crystal & symmetry & system & method & remark & result \\
\hline
TaBr5* + SiI3* → TaBr4* + SiBrI3* on TaSi2(10-12) (Si termination) & - & - & RPBE//rev-vdW-DF2 & this method puts whole depositions too far uphill & ΔE_rxn (species adsorbed separately) 0.34 eV \\
Mo(110) with half a monolayer of O adsorbed at three-fold hollows in a (2×1) pattern & - & Si atom (in C3H9Si; bonded to 3 C, and to O of the surface) of reacted SiMe3Cl (split into C3H9Si (on O) and Cl (on Mo)), at a coverage of 0.89/nm² & r2SCAN on r2SCAN+rVV10 geometries & other products may be lower & net Bader charge of the silicon atom in the ground state 2.88 e; final-state partial charge on Si from Bader analysis, including the charge of the core hole 2.19 e; change in adsorbate Bader electron population from the ground state to the core-hole state (overestimates electron transfer) 0.42 \\
atomic H adlayer on Si-terminated hexagonal MoSi2(10-11) & - & lateral cell area: 1.07 nm² & rev-vdW-DF2 & not checked against measurements; the surface itself rearranges & integral formation energy per adsorbate at 23.4 nm⁻², referred to gaseous H2 -0.05 eV \\
B3 aluminum phosphide & - & Cl on the P site (ClP), BTE-RTA, T = 300 K, q = +2, n_def = 1e20 cm⁻³, carrier-phonon scattering not included & PBEsol (partly with r2SCAN force constants) + T-matrix and Boltzmann transport & the same calculation in r2SCAN missed its lab check on dopants that give free carriers; the defect's scattering is probably a little low & frequency at which the cumulative κL reaches 50% of its total 2.1 THz; phonon MFP Λ at κ_cum/κL = 50% 200 nm \\
isolated V⁰–Re⁰ atom pair & - & lowest electronic state found, relative to the separated-atom limit & scalar-relativistic PBE0 & not checked against measurements & interaction energy ΔE_int at 0.7 Å 662.2 eV; interaction energy ΔE_int at 0.8 Å 371.3 eV; interaction energy ΔE_int at 0.9 Å 212.1 eV \\
β-Si3N4 & P63/m & B on Si's site, charge 0, spin 1/2, about Cs symmetry, nucleus: Si with 4 N at 1.73 to 1.74 Å, 3.41 Å from the atom with the most spin, mean of 4 alike & HSE06 & the isotropic part lacks core polarization & eigenvalue of A(²⁹Si) closest to zero 2.82 MHz; intermediate-magnitude principal value of the ²⁹Si hyperfine tensor 4.18 MHz; ²⁹Si A-tensor eigenvalue of greatest magnitude 4.31 MHz \\
t-Hf0.5Zr0.5O2 (101) slab in vacuum (P42/nmc, 5 cation layers) & - & indices based on a 3.6 × 3.6 × 5.2 Å unit cell, alternating Hf/Zr layers, 4 extra O (peroxo) per 45 Å² on each side & one-shot HSE06 on r2SCAN+rVV10 orbitals and geometries & not checked against measurements; it may have no barrier to the lower form; only metastable; the k-mesh can miss a band edge & electron affinity from the bulk band edge for the surface with the higher vacuum level 2.95 eV; E_vac − E_CBM(bulk) at the face with the lower vacuum level 2.49 eV \\
OH on P's site in free-standing monolayer phosphorene & - & - & rev-vdW-DF2 & such values missed their lab check & E(0/-) - E_VBM 1.65 eV; E_CBM - E(0/-) -0.86 eV; ε(0/-1) − E_vac -3.51 eV \\
gas-phase dissociative electron attachment e⁻ + Nb(NEt2) → Nb⁻ + NEt2 & - & - & B2GP-PLYP-D3(BJ)//ωB97X-D3(BJ) & not checked against measurements; an atom's spin-orbit lowering may be too small & 0 K thermochemical limit for the reaction 2.88 eV \\
Ru(0001) surface covered by a quarter monolayer of oxygen on hcp sites in a (2×2) pattern & - & reaction Ru(EtCp)2 → C14H17Ru* + H* (by C-H scission, on the surface's metal atoms; Ru(EtCp)2 = bis(ethylcyclopentadienyl)ruthenium), slab cell with a surface area of 1.01 nm² & RPBE//r2SCAN+rVV10 & not checked against measurements & annealed-surface reaction energy, separated reactants to adsorbed products 1.06 eV \\
wurtzite AlN & P63mc & C on N's site next to Li on Al's site, in its lowest form at each charge & HSE06 & not checked against measurements & minimum principal component of the elastic dipole tensor, charge state -1, Fermi level at the valence band maximum (positive for expansion) -4.0 eV; intermediate principal value of the elastic dipole tensor (positive = expansive) for charge state -1, Fermi level at the VBM 16.1 eV; most positive principal value of the elastic dipole tensor for charge state -1, Fermi level pinned at the VBM (positive for an expansive defect) 16.1 eV \\
clean Cu(111) & - & ordered monolayer of the phosphonic acid C2H7O3P (R-PO(OH)2 → RPO3H* + ½ H2, R = ethyl), 5.21 molecules/nm², 2 per cell & r2SCAN+rVV10 on rev-vdW-DF2 geometries & not checked against measurements & grafting energy per molecule from the vapour onto the ungrafted surface (favourable when negative) -1.67 eV; work function of the bare surface 4.95 eV \\
formation of neutral [Pb(HO2)(OH)(H2O)2] plus H2O and H⁺ from the [Pb(HO2)(H2O)4]⁺ cation in water & - & ligand, in any protonation state: peroxide & ωB97M-V/C-PCM//B3LYP-D4 with no outer waters and a literature proton hydration energy & the same calculation in ωB97M-V/SMD missed its lab check & acid dissociation exponent at 25 °C 5.3 \\
the reaction CH3NH* → CH2NH* + H* on Si-terminated Mo3Si(110) & - & - & RPBE//rev-vdW-DF2 & - & energy barrier for the surface reaction from the adsorbed initial state 1.21 eV \\
vacancy–substitutional complex V_S–Mo_W in a freestanding 2H-WS2 sheet & - & - & rev-vdW-DF2 & a lower bound, as the guest's own compounds aren't counted; not checked against measurements & E_form of the neutral defect, W-rich, Mo reference: bcc bulk 1.50 eV; E_form of the neutral defect, S-rich, Mo reference: bcc bulk 0.25 eV \\
SrPt2Cd4 & P42/mnm & r2SCAN structure & LAK + Boltzmann transport with a constant mean free path & not checked against measurements & transverse ordinary magnetoresistance Δρ/ρ0 (three-axis mean, B × mean free path = 100 T·nm) 4.0 %; transverse ordinary magnetoresistance Δρ/ρ0 (three-axis mean, B × mean free path = 1000 T·nm) 73 %; longitudinal orbital magnetoresistance Δρ/ρ at Bℓ = 100 T nm, averaged over three axes 1.4 %; longitudinal orbital magnetoresistance Δρ/ρ at Bℓ = 1000 T nm, averaged over three axes 22 % \\
gas-phase dissociation AlMe2(NMe2)⁻ → AlMe(NMe2) + CH3⁻ & - & - & ωB97M-V//ωB97X-D3(BJ) & not checked against measurements; the ion is at best metastable & dissociation energy (T = 0 K) 3.32 eV \\
the gas-phase dissociative ionization e⁻ + GeH2Me2 → GeHMe2⁺ + H + 2 e⁻ & - & - & r2SCAN-D4//ωB97X-D3(BJ) & not checked against measurements & 0 K thermochemical limit for the reaction 10.34 eV \\
monolayer MoS2, after replacing 0.7 S per nm² by O & - & 1.40 nm² cell & RPBE//r2SCAN+rVV10 & - & vacuum level shift relative to the unmodified surface, referenced to the electrostatic potential deep in the slab 0.07 eV \\
cleavage of free InCl2I⁺ into InClI and Cl with the charge retained on the Cl fragment & - & - & ωB97M-V//ωB97X-D3(BJ) & not checked against measurements & dissociation energy (T = 0 K) 6.99 eV \\
fcc nickel & - & substitutional Ti impurity (TiNi) & PBEsol & the same calculation in RPBE missed its lab check & elastic dipole P, with Pij = P δij (positive for expansion of the host) 5.0 eV \\
OH-terminated wz-CoO(0001), 5.7 bridge-bonded OH per nm², a model for cobalt's native oxide & - & reaction O-H* + MoOF4 → O-MoF4(OH)*, 10 Pa gas pressure, 1.40 nm² cell & transition-state theory on rev-vdW-DF2//r2SCAN+rVV10 & this method missed its lab check on sticking probabilities; a higher saddle may lie on the way; includes a rearrangement of the surface; its electronic state is in doubt; other bonds change too; the product can fall back, so it assumes a further step that takes 1 s; this method nearly closes the oxide's gap; with estimated vibrations & log10(r_net / s⁻¹) per site at 150 °C, competing reactions neglected -11.8; log10(r_net / s⁻¹) per site at 250 °C, competing reactions neglected -9.5; log10(r_net / s⁻¹) per site at 350 °C, competing reactions neglected -7.9; log10(r_net / s⁻¹) per site at 450 °C, competing reactions neglected -6.7 \\
reaction CHC* + O* → C2* + OH* on the Ir(211) surface & - & - & rev-vdW-DF2 & - & C–H distance in the transition state, breaking bond 1.46 Å; H-O separation at the saddle point for the nascent bond 1.20 Å; TS imaginary mode frequency with a frozen slab (absolute value) 1556 cm⁻¹; net QTAIM charge on the adsorbate in the transition state -1.13 e; ΔZPE‡ (forward) -0.13 eV \\
IGZO & P2/m, monoclinic & S on the O site (SO), Ga and Zn ordered in rows, charge +3, spin 1/2, on the O site with 3 In and 1 Zn at a mean 2.12 Å, about C1 symmetry, nucleus: In with 6 O at 2.13 to 2.23 Å, 3.42 Å from the atom with the most spin & HSE06 & this charge is never the stable one & CQ(¹¹⁵In) 165 MHz; quadrupolar asymmetry parameter ηQ 0.73; spin-up minus spin-down electron count in the atom's Voronoi cell -0.003 electrons; s-orbital spin population in the atom's PAW sphere -0.002 electrons; net p-electron spin within the atom's projector augmented-wave sphere -0.002 electrons \\